DFT-PBEsol gives ordered In0.25Al0.75P0.75As0.25 (Pmm2) (+0.75% biaxial strain parallel to (001)) a lowest Γ-point phonon frequency excluding acoustic modes (imaginary reported as negative) of 70.76 cm-1, a mean high-frequency relative permittivity of 9.237 and an orientationally averaged refractive index in the long-wavelength limit of 3.039. r2SCAN+rVV10+SOC gives BaPbLu4O8 (Amm2) (+1.5% biaxial strain in the (001) plane) a calculated band gap of 3.07 eV.